Crystal, System, Theory, Remark, Result
CN adlayer on Si-terminated Mo3Si(110), 1.35 nm² of surface per periodic cell, rev-vdW-DF2, the surface itself rearranges, WF at 8.9 per nm² 7.13 eV; average net Bader charge on each adsorbate at 8.9 nm^-2 -1.12 e
"bare, unpassivated (100) MgO", "Al atom (bonded to 2 C and Cl, and to O of the surface) of intact adsorbed AlMe2Cl, 0.71 nm⁻² coverage", PBEsol ΔSCF on r2SCAN+rVV10 geometries, "its lab check passed, but had no case like this; its calibration, in a metal, may not carry over", aluminum 2p3/2 ionisation energy referred to the adsorbate-free surface's vacuum level after calibration against a single measured line 77.50 eV